DFT results

We ran r2SCAN on Cs$_{3}$AuO (Pm-3m, #221) and found that its energy of formation is -0.78 eV per atom. When SrPd$_{2}$GaP (I4mm, #107) is calculated with r2SCAN, the energy of formation is -0.86 eV per atom. We ran AM05 on HfPb2SiO8 (I-4m2) (remark: doubtful: it includes the strain energy of another functional's geometry) and found that its energy of formation is -1.75 eV per atom. When Sc6Sn2C (P-3m1) is calculated with HSE06 (remark: doubtful: it includes the strain energy of another functional's geometry), the energy of formation is -0.67 eV per atom. We ran rev-vdW-DF2 on Hf$_{2}$TaNbN$_{4}$ (P3m1, #156) (remark: doubtful: it includes the strain energy of another functional's geometry) and found that its energy of formation is -1.71 eV per atom. When Mg2Zn3S3Se2 (R3m) is calculated with r2SCAN+rVV10+SOC, the energy of formation is -1.15 eV per atom. We ran r2SCAN+D3(BJ) on K$_{2}$NaSbO$_{4}$ (I-4, #82) and found that its energy of formation is -1.76 eV per atom. We ran PBEsol on CsRbAg2BrCl3 (Cm) and found that its energy of formation is -1.22 eV per atom. We ran PBEsol on Sc2Ru3In (Cmmm) and found that its energy of formation is -0.35 eV per atom. We ran WC on ZrCoNiSi$_{2}$ (I-4m2, #119) (remark: doubtful: it includes the strain energy of another functional's geometry) and found that its energy of formation is -0.85 eV per atom. When Zr$_{2}$AuAg (Pmm2, #25) is calculated with PBEsol, the energy of formation is -0.31 eV per atom. When CsTlAg$_{2}$Br$_{3}$Cl (P1, #1) is calculated with PBEsol, the energy of formation is -0.90 eV per atom.